Computed values

Formula & Space group & Method & Crystallographic density D$_{x}$ [g/cc] & Energy relative to competing phases [meV per atom] & E$_{coh}$ per atom [eV per atom] \\
\hline
Sr$_{2}$NbMoO$_{6}$ & I4/m, tetragonal & r²SCAN+rVV10 & 5.94 & 2 & 6.35 \\